Calculated properties

ordered Zr0.5Ti0.5Te2 [P2/m, No. 10], Bi_Zr, 1-in-4 replacement by DFT-LDA => average DOS within approximately ±0.4 eV of the Fermi level 0.385 states/eV per atom
Ag5Pb2O6 [P-31m, No. 162], neutral C_i, 26 atoms/cell by BEEF-vdW => average DOS within approximately ±0.4 eV of the Fermi level 0.137 states/eV per atom
Mg3Y3PdCuAl [P3, No. 143], neutral O_i, 27 atoms/cell by HISS => average DOS within approximately ±0.4 eV of the Fermi level 0.524 states/eV per atom
TiNbC [R3m, No. 160] by DFT-LDA => average DOS within approximately ±0.4 eV of the Fermi level 0.757 states/eV per atom
ordered Hf0.25Zr0.75 [Pmm2, No. 25], neutral Zr_i, 32 atoms/cell by r2SCAN+SOC => average DOS within approximately ±0.4 eV of the Fermi level 1.020 states/eV per atom
TiWNiCu [P4mm, No. 99], Zr_Ti, 12.5% Zr-doped by GGA-PBEsol (remark: doubtful: the average over energy may be far from the value at the Fermi level itself, and can even change the other way) => average DOS within approximately ±0.4 eV of the Fermi level 0.906 states/eV per atom
Fe6AlGe [P-6m2], neutral Ge-on-Fe antisite (site 2 of 2), 24-atom cell by HSE => average DOS within approximately ±0.4 eV of the Fermi level 0.317 states/eV per atom, spin polarisation near the Fermi level -26.66 %, net magnetic moment of the simulation cell (spin only) 46.9 μ_B, largest on-site spin moment 2.972 μ_B
Nb3Rh [Pm-3n], Mo substituting for Rh, 1 in 8 by HSE => average DOS within approximately ±0.4 eV of the Fermi level 0.548 states/eV per atom
Y6Rh5Pd [Cmmm] by vdW-DF3-opt2 => average DOS within approximately ±0.4 eV of the Fermi level 0.508 states/eV per atom
TiSi2NbC4 [P3m1, No. 156], neutral Vac_C (next to 3 Si and 1 Ti), 32 atoms/cell by HSE => average DOS within approximately ±0.4 eV of the Fermi level 0.254 states/eV per atom
Y4SiSe3 [I4/mmm, No. 139], neutral Vac_Si, 32 atoms/cell by OFR2 => average DOS within approximately ±0.4 eV of the Fermi level 0.427 states/eV per atom
NbMoS2Se2 [P-1, No. 2], neutral Se_S (next to 2 Mo and 1 Nb), 24 atoms/cell by r2SCAN+rVV10 => average DOS within approximately ±0.4 eV of the Fermi level 0.500 states/eV per atom
Ti3IrRhIn3 [P-6, No. 174], neutral Rh_In, 24 atoms/cell by r²SCAN => average DOS within approximately ±0.4 eV of the Fermi level 0.592 states/eV per atom
Sc2CrC2 [C2/m, No. 12] by DFT-LDA => average DOS within approximately ±0.4 eV of the Fermi level 0.619 states/eV per atom
CdSn4Te5 [I4/m, No. 87] by SOGGA (remark: doubtful) => average DOS within approximately ±0.4 eV of the Fermi level 0.199 states/eV per atom
Ba6Cu3Al2Ga19 [C2, No. 5], intermediate pair configuration by HSE => average DOS within approximately ±0.4 eV of the Fermi level 0.288 states/eV per atom
Ti2Ga [Cmcm, No. 63], Mo_Ti (next to 4 Ga and 8 Ti), 1-in-24 replacement by HSE => average DOS within approximately ±0.4 eV of the Fermi level 0.560 states/eV per atom
Ta3Ir [Pm-3n, No. 223], Hf_Ta, 1-in-24 replacement by mBEEF => average DOS within approximately ±0.4 eV of the Fermi level 0.514 states/eV per atom
Hf6VAs2 [P31m, No. 157], Zr_Hf (12-fold site), 1-in-18 replacement by GGA-PBEsol => average DOS within approximately ±0.4 eV of the Fermi level 0.745 states/eV per atom
Mn2PtNi5 [Pbam, No. 55], neutral Pt_Mn, 32 atoms/cell by r²SCAN => average DOS within approximately ±0.4 eV of the Fermi level 0.647 states/eV per atom, spin polarisation near the Fermi level -40.28 %, net magnetic moment of the simulation cell (spin only) 42.1 μ_B, largest on-site spin moment 3.775 μ_B
Sc4InN3 [P6_3/mmc, No. 194] by MVS => average DOS within approximately ±0.4 eV of the Fermi level 0.236 states/eV per atom
TaWN2 [Cmc21], Sb substituting for Ta, 1 in 8 by optB88-vdW => average DOS within approximately ±0.4 eV of the Fermi level 0.364 states/eV per atom
TiMo5IrAg [Pmm2, No. 25] by HSE => average DOS within approximately ±0.4 eV of the Fermi level 0.710 states/eV per atom
ZrInSb2 [Amm2, No. 38], Y_Zr, 1-in-6 replacement by r²SCAN => average DOS within approximately ±0.4 eV of the Fermi level 0.360 states/eV per atom